Calculated properties

According to DFT (PBE), TaNb2P3 in C2 has an isotropic shear modulus μ (Hill approximation) of 113.8 GPa, a VRH Young's modulus of 285.6 GPa and a Hill-averaged Poisson ratio of 0.255. At the MACE-MPA-0 (machine-learned potential) level, Ta2NbN5 in Cmc21 shows an isotropic shear modulus μ (Hill approximation) of 77.62 GPa, a VRH Young's modulus of 207.5 GPa, a maximum zone-centre phonon frequency ω_max of the modelled cell of 739.2 1/cm, a mixing energy relative to Ta3N5 and Nb3N5 in the Cmcm structure of 9.413 meV/atom, a Hill-averaged Poisson ratio of 0.337 and a polycrystalline longitudinal sound velocity of 6.130 km/s. According to SevenNet-0 (machine-learned potential), Co6PdPtSi8 in R3 has an isotropic shear modulus μ (Hill approximation) of 61.50 GPa, a VRH Young's modulus of 167.1 GPa, a C11 of 272.8 GPa, a C12 of 157.3 GPa, a C13 of 157.8 GPa and a C33 of 284.1 GPa. At the SevenNet-l3i5 (machine-learned potential) level, ScInO3 in R3c shows an isotropic shear modulus μ (Hill approximation) of 64.54 GPa, a VRH Young's modulus of 170.7 GPa, a C11 of 265.9 GPa, a C12 of 137.2 GPa, a C13 of 110.3 GPa and a C33 of 211.1 GPa. According to SevenNet-0 (machine-learned potential), MgSn3Ge2Si2N8 in P1 has an isotropic shear modulus μ (Hill approximation) of 45.40 GPa, a VRH Young's modulus of 117.1 GPa, a maximum zone-centre phonon frequency ω_max of the modelled cell of 907.5 1/cm, a Hill-averaged Poisson ratio of 0.290, a polycrystalline longitudinal sound velocity of 5.343 km/s and a transverse sound velocity vt of the polycrystalline aggregate of 2.907 km/s. At the PET-MAD-S 1.6+D3(BJ) (machine-learned potential) level, HfSiC2 in P3m1 shows an isotropic shear modulus μ (Hill approximation) of 70.49 GPa, a VRH Young's modulus of 186.4 GPa, a C11 of 314.6 GPa, a C12 of 92.20 GPa, a C13 of 92.43 GPa and a C33 of 394.3 GPa. According to MACE-MPA-0 (machine-learned potential), Sn2GeSeTe2 in P3m1 has an isotropic shear modulus μ (Hill approximation) of 12.25 GPa, a VRH Young's modulus of 31.62 GPa, a C11 of 59.28 GPa, a C12 of 19.23 GPa, a C13 of 19.13 GPa and a C33 of 22.49 GPa. At the PET-OMat-S (machine-learned potential) level, GaAl5AsP5 in Pmm2 shows an isotropic shear modulus μ (Hill approximation) of 45.97 GPa, a VRH Young's modulus of 115.4 GPa, a maximum zone-centre phonon frequency ω_max of the modelled cell of 445.9 1/cm, a mixing energy relative to GaAl5As6 and GaAl5P6 in the Pmm2 structure of 4.432 meV/atom, a Hill-averaged Poisson ratio of 0.255 and a HV (empirical estimate) of 6.942 GPa.